Simulation summary

[DFT (r2SCAN)] Ca4SbAsO (I4mm, #107): electronic permittivity = 7.24
[DFT (r2SCAN)] CsAg3TiS4 (P-43m, #215): electronic permittivity = 4.73
[DFT (r2SCAN)] AgBrCl (C2/m, #12): electronic permittivity = 6.12
[DFT (r2SCAN)] strontium metaniobate (P63/mcm, #193): electronic permittivity = 4.10, lowest optical vibration at Γ = -103 cm⁻¹, highest vibration at Γ, with the longitudinal shift = 743 cm⁻¹
[DFT (r2SCAN)] aluminum oxide chloride (Pmmn, #59): electronic permittivity = 2.93